Calculated properties

With HISS + one-dimensional multiphonon theory with HSE06 coupling, we obtain for N substituting for O (N_O) in rutile SnO₂ (net magnetization 2 μB (q = +1), 1 μB (q = 0)) (remark: one charge is never the lowest (negative U); other routes probably dominate; such values missed their lab check badly, and real capture can be far faster) a direct nonradiative multiphonon electron capture cross section at T = 300 K, initial charge state +1 of 1.3e-18 cm² and a hole capture cross section by direct multiphonon emission at 300 K for the defect in charge state 0 of 1.3e-17 cm².
With HSE06 on r2SCAN geometries, we obtain for an O atom (neighbours Ga at 1.80 Å (which has 4 O), Ga at 1.89 Å (3 O), Zn at 1.93 Å (4 O); 2.68 Å from the defect) at interstitial H (charge -1; as H on metal; nearest metals Ga at 1.6 Å, Ga at 3.3 Å, Ga at 3.4 Å, Ga at 3.5 Å and Ga at 3.5 Å) in amorphous Ga-Zn oxide (Ga:Zn = 2:1) (remark: such values missed their lab check; a learned potential made the glass; usually not the lowest form at this charge) a ¹⁷O quadrupole coupling constant (C_Q) of 6.00 MHz and an electric field gradient asymmetry parameter of 0.39.
Calculations on Cl on O's site in amorphous Ga-Zn oxide (Ga:Zn = 1:1) (at an O site originally bonded to Ga at 1.85 Å, Ga at 1.89 Å, Zn at 1.97 Å) with HSE06 (remark: a learned potential made the glass; not checked against measurements; one site in one model) yield a reaction energy for filling the oxygen vacancy with ½Cl₂ (charge state 0 → +1, Fermi level at the CBM, negative if favorable) of -1.58 eV and a reaction energy for filling the oxygen vacancy with ½Cl₂ (charge state +2 → +1, Fermi level at the CBM, negative if favorable) of -1.97 eV.
With LDA, we obtain for BaTiO₃ (perovskite, 8 f.u. cell, 1 Bi in place of Ba, 1 Sc in place of Ti) (stress-free crystal modeled by one SQS with R3m symmetry, pseudocubic lattice constants a ≤ b ≤ c) (remark: the same calculation in PBEsol on the r2SCAN+rVV10 structure missed its lab check) an ε_∞ along a of 6.01, an ε_∞ (E ∥ b) of 6.01 and an optical-frequency dielectric constant for E ∥ c of 6.01.
With optB88-vdW//rev-vdW-DF2, we obtain for the CH₃N(CH₃)CH₂C(CH₃)O elimination step Cu(CH₃N(CH₃)CH₂C(CH₃)O)* ⟶ Cu* + CH₃N(CH₃)CH₂C(CH₃)O* on an η2-CuAl(001) slab with mixed Al/Cu termination (lattice axes b < c < a) (remark: this method puts whole depositions too far uphill) an energy change of the surface reaction, each species adsorbed on its own of -0.20 eV.
With HSE06, we obtain for Os substituting for Al (Os_Al) in wurtzite AlN (charge -1, spin 1, about C3v symmetry, nucleus: N with 4 Al at 1.88 to 1.90 Å, 3.61 Å from the atom with the most spin, mean of 3 alike) an a_iso(¹⁴N) of 1.15 MHz, a dipolar hyperfine coupling T of ¹⁴N (A∥ = A_iso + 2T) of 0.23 MHz, a ¹⁴N quadrupole coupling constant e²qQ/h of -0.11 MHz, an asymmetry parameter η of 0.08, a site spin magnetisation (Voronoi-cell integration) of 0.011 electrons and a s contribution to the site's PAW-sphere spin magnetisation of 0.001 electrons.
Calculations on a T-phase (P4mm) BaTiO₃ (001) layer between two grounded Al (001) contacts (16 cation planes thick, ending in TiO2 below and BaO above, fcc Al strained to fit the film, started as one domain, polarized away from the top interface) with r2SCAN+rVV10 (remark: not checked against measurements; an electrode reconstructed) yield an out-of-plane strain at the film center relative to bulk with the same in-plane lattice parameters of -0.4 %.
With RPBE//r2SCAN+rVV10, we obtain for the reaction O-AlMe(OiPr)* + H2 → O-AlH(OiPr)* + CH4 (co-reactant's ligand exchange; following O-H* + AlMe2(OiPr) → O-AlMe(OiPr)* + CH4; the grafted Al is bonded to one O and one OH of the surface) on α-cristobalite SiO2(101) with 4.9 single silanols per nm² (1.63 nm² cell) (remark: not checked against measurements) a pre-reaction adsorption energy (negative = energetically favorable) of 0.05 eV, an E_rxn (non-interacting reactants to non-interacting products) of -0.31 eV, a reaction energy ΔE from non-interacting reactants to adsorbed products, desorption not included of -0.20 eV and a desorption energy of the gaseous byproduct of -0.11 eV.
With transition-state theory on PBEsol, we obtain for Ti/Rh(111) (single adatom, B step, triangular microfacet) (remark: the same calculation in r2SCAN+rVV10 missed its lab check on barriers; the prefactor is assumed, and may be tenfold off) a single-path rate of adatom descent at the step via atomic exchange at 25 °C of 2.8e+07 s⁻¹, a single-path rate of adatom descent at the step via atomic exchange at 100 °C of 2.8e+08 s⁻¹, a single-path rate of adatom descent at the step via atomic exchange at 250 °C of 4e+09 s⁻¹ and a single-path rate of adatom descent at the step via atomic exchange at 400 °C of 1.7e+10 s⁻¹.
Calculations on the complex formed by Sn substituting for Zn and Mg substituting for Zn (Sn_Zn–Mg_Zn) in wurtzite ZnO (P6₃mc) (charge +1, spin 1/2, about Cs symmetry, nucleus: O with 1 Mg at 2.02 Å, 1 Sn at 2.02 Å and 2 Zn at 2.05 Å, 2.02 Å from the atom with the most spin) with DD-PBE0 on HSE06 geometries (remark: probably depends on the cell's size) yield a ¹⁷O A_iso of -132 MHz, an A_dip(¹⁷O) (A∥ = A_iso + 2A_dip) of -10.5 MHz, a nuclear quadrupole coupling constant of ¹⁷O of -3.17 MHz and a site spin magnetisation (Voronoi-cell integration) of 0.079 electrons.
Calculations on the ligand transfer F* + Hacac → acac* + HF, which hands acac to a top Zn atom (originally bonded to 5 F) on (110) surface of ZnF₂ (periodic surface cell, 1.65 nm² in area) with HSE06-D3(BJ)//r2SCAN+rVV10 (remark: r2SCAN+rVV10 missed its lab check on barriers; a lower path may exist) yield an activation energy E_a, referenced to the adsorbed state of 0.97 eV, a transition-state energy relative to the separated reactants of -0.60 eV and a reverse barrier from the adsorbed products of 0.05 eV.
Calculations on the Pt(111)/w-Al₀.₆₇Sc₀.₃₃N(0001)/Pt(111) capacitor in short circuit (8 cation planes thick, ordered alloy with zigzag chains of the rarer cation, fcc Pt strained to fit the film, abrupt single-domain model, with Ti in place of the metal of the electrode's first plane at its top interface) with LDA on r2SCAN+rVV10 geometries (remark: not checked against measurements; an electrode reconstructed; such voltages were far off in lab checks, mostly with the wrong sign) yield a (φ_n^top − φ_n^bottom)/e at zero displacement field of -1.12 V.
With harmonic transition-state theory on rev-vdW-DF2, we obtain for the surface reaction cyclo[CH(SiCl₃)CHCHCHCH]* → cyclo[CH(SiCl₂)CHCHCHCH]* + Cl* over the Si-terminated (110) plane of Mo₅Si₃ (remark: this method missed its lab check on barriers) a log₁₀ of the forward rate constant k_f (s⁻¹) at 200 °C of 2.8, a log₁₀ of the forward rate constant k_f (s⁻¹) at 300 °C of 4.6, a log₁₀ of the forward rate constant k_f (s⁻¹) at 400 °C of 5.8, a log10 of the reverse reaction rate per site in s⁻¹ at unit coverages and 300 °C of -6.4 and a log₁₀ of the surface reaction probability per collision from the gas phase at 300 °C of -0.5.
With r2SCAN+rVV10, we obtain for one N2 molecule in amorphous GeS2 (at one cell's bottleneck, in a ring of 9 Ge and 9 S atoms, centred 2.42 Å from the nearest atom of the undisturbed glass, closest contact N to S 3.11 Å) (remark: not checked against measurements; a learned potential made the glass; the energy may include a settling of the glass) an activation energy of permeability (peak of the lowest-barrier path across the glass, gas-phase reference) of 0.30 eV, a diffusion barrier (highest point on the lowest-barrier path through the glass, relative to the lowest-energy site) of 0.55 eV and a ZPE correction to the activation energy of permeation of 0.03 eV.
With r2SCAN+rVV10, we obtain for a gain peak (mostly the C-H stretch of CH bonded to two C and Ru) in the infrared difference spectrum (after less before, reacting groups only, field normal to the surface, 20 cm-1 line width) of the step RuCp2 → Ru(C5H5)* + C5H5* on bare Al(111) (1.1 nm² cell) (remark: such values missed their lab check in r2SCAN+rVV10; the product may have lower forms) a harmonic vibrational frequency of 3231 cm-1.
With r2SCAN-D4/SMD//B3LYP-D4, we obtain for the aqueous cleavage of the Ge-Ge bond of Ge(OGeH3)(GeH3)2-GeH3 (a cluster model of germanium under its native oxide) by HF (with 3 extra water molecules treated explicitly, 1 mol L⁻¹ etchant, direct pathway involving no adduct) (remark: this method missed its lab check; the change with temperature is unreliable; ωB97M-V's barriers for Ge and SiGe are far above those from measured etch rates) a per-bond log10 TST rate (rate in s⁻¹) for 1 M etchant at T = 80 °C of -8.7.
Calculations on Sr substituting for Ga (Sr_Ga) in α-GaN (charge +1, spin 1, about Cs symmetry, nucleus: Ga with 4 N at 1.93 to 1.95 Å, 4.64 Å from the atom with the most spin, mean of 2 alike) with r2SCAN on HSE06 geometries (remark: rough, as it's sensitive to the k-mesh; the isotropic part lacks core polarization; in a test radical the isotropic part was over 25% off the all-electron value) yield an isotropic hf interaction constant a of ⁶⁹Ga of -7.04 MHz and a dipolar hyperfine coupling T(⁶⁹Ga) (A∥ = A_iso + 2T) of 1.73 MHz.
With r2SCAN ΔSCF, we obtain for the nearest metal to an H on metal at interstitial H (charge -1) in amorphous indium gallium zinc oxide with an atomic ratio of In:Ga:Zn = 1:2:1 (remark: not checked against measurements; a learned potential made the glass; without the cell's charged background, about 0.2 eV higher per unit of positive charge; some sites include a lasting rearrangement of the glass; most sites probably have a lower form) a mean In 3d core-level binding-energy shift over 4 In sites (relative to the In mean in the defect-free film) of 0.04 eV, an In 3d CLS (min. of 4 In sites, site BE minus average In BE in the defect-free film) of -0.26 eV and a ΔBE(In 3d) relative to the In mean in the defect-free film (max of 4 In sites) of 0.40 eV.
Calculations on Ta substituting for Ga (Ta_Ga) in zinc-blende GaAs (charge +1, spin 1/2, about D2d symmetry, nucleus: Ta with 4 As at 2.50 Å, part of the defect and with the most spin) with DD-PBE0 on HSE06 geometries yield a site spin magnetisation (Voronoi-cell integration) of 0.754 electrons.
Calculations on the reaction CH3* → CH2* + H* (decomposition of an adsorbed fragment; the group's H moves to a surface Ge atom that is three or more bonds from its site) at the two atoms of one dimer (Ge-CH3 and Ge-H) on otherwise clean Ge(001)-2×1 (2.56 nm² cell) with transition-state theory on HSE06-D3(BJ)//r2SCAN+rVV10 (remark: r2SCAN+rVV10 missed its lab check on barriers; a lower path may exist; may be too high, as neighbouring dimers tilt alike at a saddle) yield a log10 k (k in s⁻¹) at 300 °C of -13.5, a log10 k (k in s⁻¹) at 400 °C of -9.5 and a log10 k (k in s⁻¹) at 500 °C of -6.6.
With PBEsol on r2SCAN+rVV10 geometries, we obtain for rutile TiO2 with 4 Zn for Ti and 8 Ta for Ti in 12 formula units (lowest arrangement found, stress-free, space group P42/mnm, the ideal rutile cell's axes a ≤ b) (remark: this method missed its lab check) an ε_∞ along a of 5.52, an ε_∞ (E ∥ b) of 5.52 and an optical-frequency dielectric constant for E ∥ c of 5.92.
With TASK, we obtain for a near-interface carbon interstitial in SiO₂/4H-SiC(11̄00) (d = 6.2 Å into 4H-SiC (interface 2), q = +2: 1 C + 2 Si bonded, q = -2: 4 Si bonded) (remark: one site in one model; its depth differs with its charge; the same calculation in HSE06 missed its lab check) a thermodynamic transition level ε(0/-1) relative to the 4H-SiC valence band maximum of 1.98 eV.
Calculations on the complex formed by Mg substituting for B and C substituting for B (Mg_B–C_B) in h-BN (at the measured lattice, charge +1, spin 1/2, about C1 symmetry, nucleus: N with 3 B at 1.45 to 1.46 Å, 2.41 Å from the atom with the most spin) with HSE06 (remark: the sign means little, as η is near 1) yield a ¹⁴N quadrupole coupling constant e²qQ/h of 0.25 MHz and an asymmetry parameter η of 0.95.
With r2SCAN+rVV10, we obtain for the reaction F* + H* → HF(g) (recombinative desorption) at facing atoms of two dimer rows (Ge-F and Sn-H) on otherwise clean Ge(001)-(2×1) surface (slab model with a 2.56 nm² lateral cell) (remark: not checked against measurements) a net reaction energy to the desorbed, separated products of 0.93 eV, a ΔE_rxn (adsorbed products, before desorption) of 0.65 eV and a desorption energy E_des (gaseous product) of 0.28 eV.